Simulation summary

| formula | case | method | remark | log10 of the reaction probability per collision from the gas (300 °C, if the layer doesn't block it) |
|---|---|---|---|---|
| HCOOH* → HCO* + OH* step on acac-precovered Ru(10-15) (1.8 acac nm⁻²) | 1.69 nm² cell, acac: acetylacetonate | harmonic transition-state theory on r²SCAN+rVV10//rev-vdW-DF2 | the same calculation in rev-vdW-DF2 missed its lab check on clean surfaces' barriers; any barrier to entering the layer is left out | 0.0 |